Computed values

PBEsol gives a neutral Ga vacancy in tetragonal Mn2FeGa [#123] (32-atom cell) (remark: doubtful) a total spin moment m_s of the cell of 46.62 μ_B. r2SCAN gives a neutral Sr vacancy in triclinic SrBiAsO5 [#2] (32-atom cell) a total spin moment m_s of the cell of 0.000 μ_B and a largest single-site spin moment (m_max) of 0.259 μ_B.